First-principles data

Calculations on gaseous ZrCpCl3 (name: trichloro(cyclopentadienyl)zirconium) with binary-encounter-Bethe (BEB) theory on Hartree-Fock orbitals with an ωB97M-V threshold (remark: not checked against measurements; Hartree-Fock's electronic state may differ from DFT's) yield an electron-impact ionization rate constant (Maxwellian EEDF, Te = 2 eV) of 4.6e-16 m³/s, an electron-impact ionization rate constant (Maxwellian EEDF, Te = 3 eV) of 4.1e-15 m³/s, an electron-impact ionization rate constant (Maxwellian EEDF, Te = 5 eV) of 2.8e-14 m³/s and an electron-impact ionization rate constant (Maxwellian EEDF, Te = 10 eV) of 1.5e-13 m³/s.
With HSE06 on r²SCAN geometries, we obtain for an O atom (bonded to 1 In and 2 Ga at 1.86 to 2.07 Å) in a-InGaZnO (In:Ga:Zn = 2:2:1) (quenched sample no. 4, free of defects) (remark: such values missed their lab check; a learned potential made the glass) a ¹⁷O quadrupole coupling C_Q (eQV_zz/h) of 3.94 MHz.
Calculations on a C atom (in C5H7O2; bonded to O and 2 C; one of 2 alike) of reacted acetylacetone (enol) (split into C5H7O2 (on In) and H (on O)) on bare bixbyite In2O3(111) (coverage 0.56 per nm²) with r²SCAN ΔSCF on r²SCAN+rVV10 geometries (remark: not checked against measurements; other products may be lower) yield an initial-state part of the C 1s shift (relative to C bonded to O and 2 C in gaseous Hacac, 1.31, 1.38 and 1.49 Å from its heavy neighbours) of 0.84 eV.
Calculations on the reaction Mo(CO)6 → Mo(CO)5* + CO (neutral ligand's displacement) on NH2/NH-terminated β-Si3N4(0001) (6.0 NH2 nm⁻², 6.0 NH nm⁻²) (1.50 nm² surface cell) with ωB97M-V//r²SCAN+rVV10 (remark: not checked against measurements) yield an adsorption energy before reaction (negative if bound) of -0.44 eV, a reaction energy after desorption of the gaseous product, relative to the separated reactants of 0.24 eV, a reaction energy ΔE, separated reactants → separated products, at the most favorable site found of 0.00 eV, a reaction energy ΔE, separated reactants → adsorbed products (before desorption) of 0.12 eV and a desorption energy of the gaseous product of 0.13 eV.
With harmonic transition-state theory on rev-vdW-DF2, we obtain for splitting of (CH3)3CNH* into CH3C(CH3)NH* + CH3* on the mixed nitrogen/titanium-terminated TiN(100) surface (remark: this method missed its lab check on barriers) a log10 k_fwd (s⁻¹) at 200 °C of -2.8, a log10 k_fwd (s⁻¹) at 300 °C of 0.0, a log10 k_fwd (s⁻¹) at 400 °C of 2.0 and a log10 of the reverse reaction rate per site in s⁻¹ at unit coverages and 300 °C of 3.5.
Calculations on the reactant complex of the gas-phase reaction Hf(MeCp)2(CH3)2 + HOSiH2OSiH2OH → Hf(OSiH2OSiH2OH)(MeCp)2(CH3) + CH4 (singlet; second reactant: a molecular model of a pair of neighbouring silanols; surface modeled: silica) with PBE0-D3(BJ)//ωB97X-D3(BJ) (remark: not checked against measurements) yield a ΔH(298 K) relative to separated reactants of -32.4 kJ/mol.
Calculations on diffusion of interstitial He in rock-salt zirconium mononitride (path: the lowest for long-range travel) with PBEsol (remark: not checked against measurements) yield a diffusion barrier at -1.5% volume change under isotropic (hydrostatic) strain of 1.112 eV, a diffusion barrier at +1.5% volume change under isotropic (hydrostatic) strain of 0.988 eV, a minimum hopping barrier among orientations at ε_biaxial = -2% in the (001) plane of 0.962 eV, a minimum hopping barrier among orientations at ε_biaxial = +2% in the (001) plane of 0.673 eV, a diffusion barrier for the most favourable orientation under uniaxial [100] loading, strain -1% of 0.961 eV and a diffusion barrier for the most favourable orientation under uniaxial [100] loading, strain +1% of 0.950 eV.
With r2SCAN, we obtain for a vacancy on an O site in a stack of m-HfO2(001) with TiN(111) electrodes on both sides (N = 6.3×10¹³ cm⁻², m-HfO2 site coordinated to 3 Hf, 8.4 Å from the electrode's outermost plane at interface 1) (remark: one site in one model; not checked against measurements) an E_f at the electrode's EF (O2 molecule reference) of 6.77 eV, a scavenging energy to move this site's O into the electrode (negative if favourable), on an inner site of the electrode's N, which is pushed towards the interface or into it of 6.70 eV, an energy change on transferring O from this site to a pre-existing N vacancy in the gate metal (negative if favorable) of 1.93 eV and an energy to move O from this site to the nearer interface (negative if favorable) of 1.43 eV.
With ωB97M-V with measured sublimation enthalpies and rev-vdW-DF2's formation energy of the solid, we obtain for the reaction 7 AlH3(N(CH3)3)(g) + TiCl4(g) → Al3Ti(s) + 4 AlH2Cl(g) + 7 N(CH3)3(g) + 13/2 H2(g) (remark: this method missed its lab check) a ΔHr at 298 K of 2.01 eV.
With r2SCAN, we obtain for a pair made of a substitutional O impurity at the Se site and a W vacancy in 2H-tungsten diselenide (2H polytype, at the measured lattice, charge 0, Cs symmetry, local vibrational mode: the highest of 4) (remark: the ground state's spin is unsure) a mode kinetic energy fraction on the defect O of 0.93, a fractional contribution to the mode kinetic energy from a W neighbour 1.95 Å away from the O of the defect of 0.03, a fractional contribution to the mode kinetic energy from a W neighbour 1.96 Å away from the O of the defect of 0.03 and an angle between the c axis and the displacement of the defect O atom of 34 deg.
With r2SCAN, we obtain for H migration by the interstitial mechanism in rhombohedral LaAlO3 (R-3c) (path: the lowest for long-range travel, charge +1) (remark: rough, as the host's stress is far from linear; a rival form or path lies close; an unconfirmed saddle; not checked against measurements) a lowest principal component of the activation elastic dipole tensor, transition state minus the orientation average of the ground state (positive if the crystal expands) of -4.5 eV, an intermediate principal component of the activation elastic dipole, saddle point minus orientation-averaged ground state (positive if it expands the crystal) of 1.0 eV and a ΔP_max, largest principal elastic dipole of the transition state after subtracting the orientation-averaged ground-state dipole (positive for dilatation of the crystal) of 6.1 eV.
With ωB97M-V without VV10//ωB97X-D3(BJ), we obtain for gaseous Co(CO)2(NO) (name: dicarbonyl(nitrosyl)cobalt) (remark: not checked against measurements; spin-contaminated) an α_iso (static, electronic) of 11.7 Å³.
Calculations on α-PbO2-type TiO2 with 4 F substituted for O and 1 Ti vacancy per 8 formula units (minimum-energy configuration among those examined, at zero applied stress) with HSE06 on r²SCAN+rVV10 geometries (remark: the same calculation in r2SCAN+rVV10 missed its lab check; these methods wrongly put other TiO2 phases below rutile; the α-PbO2-type cell's phonons weren't tested) yield an energy difference ΔE relative to the rutile structure of 22.5 meV per formula unit.
With RPBE on r²SCAN geometries, we obtain for Ag diffusing by the vacancy mechanism in ruthenium aluminide (Pm-3m) (substitutional on the Ru site, paired with V_Ru) (remark: the same calculation in r2SCAN missed its lab check; an upper bound) an extrinsic diffusion activation energy (fixed vacancy concentration) of 2.03 eV.
With r²SCAN+rVV10, we obtain for Co_4 on single-layer MoSe2 (lowest-energy isomer identified, without surface reaction) (remark: this method missed its lab check; rests on an intact structure that is metastable against reacting with the surface; the reference is hcp Co, though this method puts fcc lower) an E/atom above the bulk metal of 2.26 eV.
Calculations on the dipolar dissociation (DD) channel e⁻ + GaF2Br → Br⁻ + [GaF2]⁺ + e⁻ (gas phase) with CCSD(T)//ωB97X-D3(BJ) (remark: not checked against measurements) yield a thermochemical onset at 0 K of 9.57 eV.